Within rev-vdW-DF2, the band of the N-H stretch of weakly hydrogen-bonded NH bonded to Hf and Si (one mode per cell) at the reacting site after the step N-H* + Hf(NEtMe)4 → N-Hf(NEtMe)3* + HNEtMe on β-Si3N4(0001) with 6.0 NH2 and 6.0 NH per nm² (1.5 nm² cell) (remark: the product may have lower forms) is found to have a mean bond distance of the stretching bonds of 1.024 Å. (Mg, Hf)-codoped w-Al0.67Sc0.33N with Mg on 8.33% and Hf on 8.33% of cation sites (fully relaxed, single Al24Sc16Hf4Mg4N48 SQS, single domain) was studied in HSE06 (remark: the same calculation in r2SCAN+rVV10 missed its lab check), where its piezoelectric charge constant d33 equals 69.7 pm/V, its piezoelectric charge constant d31 equals -23.4 pm/V, its piezoelectric charge constant d15 equals -1.6 pm/V and its effective thin-film piezoelectric constant d33,f, clamped in plane, along c equals 24.32 pm/V. Within B2GP-PLYP-D3(BJ)//ωB97X-D3(BJ), the polar dissociation of an isolated NHBr2 molecule to NHBr⁺ and Br⁻ by electron impact (remark: not checked against measurements; a ground state's spin is unsure) is found to have a 0 K thermochemical threshold energy of 8.49 eV. Within rev-vdW-DF2, Ir(CH2CHCH2)(CH2CHCH) adsorbed on Si-terminated IrSi(011) (axes b < a < c) is found to have a smallest bond length between Ir of the adsorbate and Si of the surface of 2.42 Å, a shortest Ir-Ir bond length at the adsorbate/surface interface of 2.82 Å, a smallest bond length between C of the adsorbate and Si of the surface of 1.90 Å, a smallest bond length between C of the adsorbate and Ir of the surface of 2.19 Å, a longest iridium-carbon bond length in the adsorbate of 2.32 Å and a longest C–C bond in the adsorbed species of 1.53 Å. A C-for-O substitution neighboring an Al-for-Zr substitution in monoclinic ZrO2 (charge +3, at a 3-fold site of O, C1 symmetry, local vibrational mode: the highest of 3, mainly a stretch of O-C) was studied in r2SCAN (remark: its lab check passed, but had no case like this), where its harmonic isotope shift ν(¹³C) − ν(¹²C) for substitution of the defect C atom equals -34.6 cm-1 and its harmonic isotopic shift on replacing ¹⁶O with ¹⁸O at a site 1.27 Å from the defect's C equals -29.9 cm-1. The etch step F2(g) → F (on a further Si and a further Si) + F (on a further Si), with the surface's Si-Si and Si-Si parted (the first reaction of F2 near the Si-O back bond of (*O)(*Si)(*SiH)SiH; O inserted in one of its back bonds) on H-Si(100) surface (2×1, 1 H on each dimer atom) (periodic slab with a lateral area of 1.18 nm²) was studied in r2SCAN+rVV10, where its Δμ⊥ per cell (initial surface → adsorbed products, outward positive) equals -0.09 e Å. the reaction H2* + F* → HF* + H* on Rh(111) was studied in harmonic transition-state theory on RPBE//rev-vdW-DF2, where its common logarithm of the rate constant of the forward reaction in s⁻¹ per site, at 200 °C and unit coverages equals 10.9, its common logarithm of the rate constant of the forward reaction in s⁻¹ per site, at 300 °C and unit coverages equals 11.1, its common logarithm of the rate constant of the forward reaction in s⁻¹ per site, at 400 °C and unit coverages equals 11.2 and its log10 of the backward rate constant in site⁻¹ s⁻¹ at 300 °C and unit coverages equals 4.9. the Σ51 (117)[1-10] symmetric tilt grain boundary in fluorite NiSi2 was studied in r2SCAN (remark: not checked against measurements; a lower structure may exist; may depend on the cell's size), where its grain boundary energy equals 0.923 J m⁻² and its area-normalized excess volume equals 0.56 Å.